Simulation summary

1. VCrIr6 (P-6m2): r2SCAN+rVV10 DOS within ~0.4 eV of E_F 0.608 states/eV per atom
2. Sr2Ni3AuSb4 (C222), As_Sb (site 1 of 3), site fraction 1/12: DFT-PBEsol DOS within ~0.4 eV of E_F 0.485 states/eV per atom
3. Ti2O3 (Immm): r2SCAN-L DOS within ~0.4 eV of E_F 0.531 states/eV per atom
4. AuSe6Br2 (P-1), Cl_Br, site fraction 1/6: rVV10 (remark: doubtful: the average over energy may be far from the value at the Fermi level itself, and can even change the other way) DOS within ~0.4 eV of E_F 0.328 states/eV per atom
5. Ti3MoC3 (Cmcm), S substituting for C (site 2 of 2), 1 in 12: BEEF-vdW DOS within ~0.4 eV of E_F 0.438 states/eV per atom
6. La2AgCu3As4 (C222): DFT-PBEsol DOS within ~0.4 eV of E_F 0.228 states/eV per atom
7. LaYPd4Al2 (P-6m2), Ga substituting for Al, 1 in 8: DFT-PBEsol DOS within ~0.4 eV of E_F 0.537 states/eV per atom
8. RhZnSn (F-43m), Ni_Zn, site fraction 1/8: SCAN+rVV10 DOS within ~0.4 eV of E_F 0.501 states/eV per atom
9. Bi7SbP6Se2 (Cm): hybrid DFT (HSE06) DOS within ~0.4 eV of E_F 0.289 states/eV per atom, ΔE_mix vs. Pm Bi4P3Se and Pm Sb4P3Se 1.402 meV atom⁻¹
10. Mo5B2P (Fmmm), Ga_B, site fraction 1/8: DFT (r2SCAN) DOS within ~0.4 eV of E_F 0.628 states/eV per atom
11. AgAl5 (P3m1), neutral v_Al (site 2 of 10), periodic cell with 48 atoms: hybrid DFT (HSE06) DOS within ~0.4 eV of E_F 0.322 states/eV per atom
12. Pr2O2Te (I4/mmm): MS-B86bl DOS within ~0.4 eV of E_F 1.182 states/eV per atom, spin polarization near the Fermi level 99.81 %, largest single-site spin moment (m_max) 1.886 μ_B
13. La2CoPdC (P4/mmm), neutral v_La, periodic cell with 30 atoms: HSEsol DOS within ~0.4 eV of E_F 0.416 states/eV per atom
14. SrPd2Bi2 (P-1), neutral v_Pd (9-fold site), periodic cell with 30 atoms: hybrid DFT (HSE06) DOS within ~0.4 eV of E_F 0.413 states/eV per atom
15. FeCo4Ni2 (Cm): DFT (LDA) DOS within ~0.4 eV of E_F 1.355 states/eV per atom, spin polarization near the Fermi level -37.27 %, largest single-site spin moment (m_max) 2.106 μ_B
16. Mn5Al8 (R3m): DFT (r2SCAN) (remark: doubtful) DOS within ~0.4 eV of E_F 0.530 states/eV per atom, spin polarization near the Fermi level -24.77 %, largest single-site spin moment (m_max) 2.635 μ_B
17. CoSi4 (P3121), Fe substituting for Co, 1 in 6: DFT-PBEsol DOS within ~0.4 eV of E_F 0.237 states/eV per atom
18. Ag4Cu3 (R3m), neutral Cu interstitial, 28-atom cell: r2SCAN+D3(BJ) DOS within ~0.4 eV of E_F 0.272 states/eV per atom
19. Hf2Ru6C (Fm-3m): r2SCAN+SOC DOS within ~0.4 eV of E_F 0.934 states/eV per atom
20. Ca3YPt4 (I4/mmm), neutral Y_Ca (8-fold site), periodic cell with 32 atoms: HSEsol (remark: doubtful) DOS within ~0.4 eV of E_F 0.283 states/eV per atom
21. PtGe2 (Pnnm): DFT (r2SCAN) DOS within ~0.4 eV of E_F 0.352 states/eV per atom
22. Ag7Cu (Cmmm), neutral Cu vacancy, 32-atom cell: DFT (r2SCAN) DOS within ~0.4 eV of E_F 0.250 states/eV per atom
23. Ir3Ni (P-6m2), neutral v_Ir (next to 12 Ir), periodic cell with 36 atoms: DFT-PBEsol DOS within ~0.4 eV of E_F 1.350 states/eV per atom
24. CoSbTe (P21/c): DFT (r2SCAN) (remark: doubtful: the average over energy may be far from the value at the Fermi level itself, and can even change the other way) DOS within ~0.4 eV of E_F 0.289 states/eV per atom
25. L12 Ni3Ge (Pm-3m), Sb substituting for Ni, 8.33% Sb: optB88-vdW DOS within ~0.4 eV of E_F 0.703 states/eV per atom
26. SrRuNiO6 (P312), Mn_Ru, dopant: Mn, 25%: BLYP DOS within ~0.4 eV of E_F 0.457 states/eV per atom, spin polarization near the Fermi level 43.65 %, net spin magnetisation per cell 6.974 μ_B, largest single-site spin moment (m_max) 1.707 μ_B
27. NiAs-type AlP (P63/mmc), As substituting for Al, 1 in 18: PBEsol+D3 DOS within ~0.4 eV of E_F 0.182 states/eV per atom
28. TaVAl (Imma), neutral vanadium-on-tantalum antisite, periodic cell with 36 atoms: r2SCAN+SOC DOS within ~0.4 eV of E_F 0.780 states/eV per atom
29. YRhBC (P4/nmm), neutral v_Rh, periodic cell with 32 atoms: optB86b-vdW DOS within ~0.4 eV of E_F 0.383 states/eV per atom
30. TiCu5Au4 (C2/m): DFT-PBEsol DOS within ~0.4 eV of E_F 0.393 states/eV per atom, ΔE_mix vs. C2/m TiAu9 and C2/m TiCu9 -54.98 meV atom⁻¹
31. Ti3MnFe2 (P4/mmm): DFT-PBEsol DOS within ~0.4 eV of E_F 0.635 states/eV per atom, spin polarization near the Fermi level -16.15 %, Voigt–Reuss–Hill shear modulus 88.61 GPa, Hill Young's modulus E_H 232.0 GPa, single-crystal elastic constant C11 378.0 GPa, single-crystal elastic constant C12 120.7 GPa
32. CoNiSi (Pnma), Mg_Si, site fraction 1/8: DFT-PBEsol (remark: doubtful: the average over energy may be far from the value at the Fermi level itself, and can even change the other way) DOS within ~0.4 eV of E_F 0.865 states/eV per atom